Calculations on C4 Nb5 Ta2 Ti1 (space group P3m1, No. 156) with SevenNet-l3i5 (machine-learned potential) yield an E_f of -0.55 eV atom⁻¹.
Calculations on Al1 O4 P1 (space group P21, No. 4) (+1.5% equibiaxial strain in (010)) with HSE06@PBE yield a calculated direct band gap of 7.214 eV.
With PBEsol+D3(BJ), we obtain for Cl6 Si1 Zn1 (space group P3, No. 143) a m_e* of 1.18 m_0.
With DFT-PBEsol, we obtain for HfZr3O8 (space group P-4m2) (+0.8% uniaxial strain along [110]) (remark: doubtful) a hole effective mass m_h* harmonically averaged over directions of 1.470 m_0.